Calculated properties

* monoclinic Pb2ZnO2Br2 (C2/m): r2SCAN+rVV10 first-neighbor distance r(Zn–O) 1.88 angstrom, first-neighbor distance r(Pb–O) 2.34 angstrom, first-neighbor distance r(Zn–Br) 2.84 angstrom
* tetragonal HfAuGe2 (P4/nmm): r2SCAN unscreened free-carrier plasma energy ħω_p 4.86 eV, minimum Drude plasma frequency over polarization directions 4.39 eV, energy of the lowest plasmon mode 15.08 eV, plasmonic quality factor −ε1/ε2 at 633 nm 0.18, solar absorptance of an opaque sample 37 %, fraction of daylight transmitted by a 10-nm-thick film 19 %
* Ba2Cu6As3 (P-62m): r2SCAN interband imaginary permittivity ε″ at 3 eV 7.8, interband imaginary permittivity ε″ at 5 eV 5.6
* triclinic C14H15FN4O4 (P-1): r2SCAN+rVV10 shifted to the HSE06 gap direct absorption edge (α = 1 μm⁻¹) 4.17 eV, calculated absorption onset relative to the band gap 0.04 eV, direct absorption edge (α = 10 μm⁻¹) 4.64 eV, direct-transition absorption coefficient α(589 nm) 0.00 per μm, limiting efficiency of a 0.5-micrometre-thick solar cell based on the direct absorption spectrum 0.0 %
* orthorhombic SrPd5P3 (Cmcm): r2SCAN strontium electric field gradient (Vzz) 2.06 ×10²¹ V/m², Sr-site field-gradient asymmetry parameter 0.31, magnitude of CQ(Sr) 15.2 MHz, highest zero-field quadrupole resonance frequency of the Sr nuclei 2.52 MHz
* Ni3Pt4Al2 (C2/m): r2SCAN C44 96.3 GPa, C55 66.7 GPa, C66 103 GPa, C15 32.7 GPa, C25 -1.8 GPa, C35 -21.6 GPa
* monoclinic Bi2CoTiO6 (P21/c): r2SCAN+U shifted to the HSE06 gap zero-frequency electronic refractive index 2.54, optical dielectric constant 6.44, index of refraction n for 589 nm light 2.67, birefringence in the long-wavelength limit 0.038, birefringence value (Δn) at λ = 589 nm 0.045, νd 15
* tetragonal Pd2Be (I4/mmm): r2SCAN lightness (L*) 81, CIE 1976 a* coordinate 0.00, CIELAB b* 2, chroma (C*ab) 2
* monoclinic Ca2Cu7Zn3 (P2/m): r2SCAN Ca 3d projected DOS at the Fermi level (states/eV per Ca atom) 0.59, Cu 3d projected DOS at the Fermi level (states/eV per Cu atom) 0.10, Zn 3d projected DOS at the Fermi level (states/eV per Zn atom) 0.010
* triclinic Cu3(AsO4)2 (copper arsenate) (P-1): r2SCAN ratio of bulk modulus to shear modulus 1.74, longitudinal sound velocity vL 4.87 km/s, transverse speed of sound 2.77 km/s, Debye sound velocity vD 3.08 km/s, θD 402 K, minimum lattice contribution to the thermal conductivity 1.1 W/m-K
* tetragonal MgIn2S4 (magnesium indium sulfide) (I-42m): HSE06 calculated Eg (direct) 2.79 eV, calculated band gap including spin-orbit coupling 2.77 eV
* hexagonal VWSe4 (P-6m2): r2SCAN+rVV10 rigidity modulus 30.9 GPa, Young's modulus E 76.1 GPa, Poisson's ratio σ 0.23, theoretical density 7.40 g cm⁻³, K 36.7 GPa, elastic anisotropy index Aᵁ 4.5
* monoclinic K2SiO3 (potassium metasilicate) (P21/c): HSE06 calculated band gap 5.55 eV
* Fe3Ni2 (R-3m): r2SCAN interband imaginary permittivity ε″ at 0.5 eV 39, interband imaginary permittivity ε″ at 0.75 eV 21, interband imaginary permittivity ε″ at 1 eV 18, interband imaginary permittivity ε″ at 1.25 eV 19, interband imaginary permittivity ε″ at 1.5 eV 25, interband imaginary permittivity ε″ at 2 eV 19
* orthorhombic Ca2Rh4PtB4 (Fmmm): r2SCAN bulk modulus B0 177 GPa
* tetragonal Ti3Cu2Zn (P4/mmm): r2SCAN (remark: metallic, and in good metals electrons carry most of the heat) ratio of bulk modulus to shear modulus 2.55, longitudinal sound velocity vL 5.61 km/s, transverse speed of sound 2.85 km/s, Debye sound velocity vD 3.19 km/s, θD 388 K, minimum lattice contribution to the thermal conductivity 1.0 W/m-K